First-principles data

* HfO2 in #29, point defect Ni_i: r2SCAN with HSE06 band edges (remark: a lower state may be missing; less sure for a partly filled d or f shell; an unsure finite-size correction; the carriers may be the host's own; a charge may not be stable; the host's gap may be too narrow) transition level ε(4+/3+) measured from the VBM 0.68 eV, transition level ε(4+/3+) measured down from the CBM 5.41 eV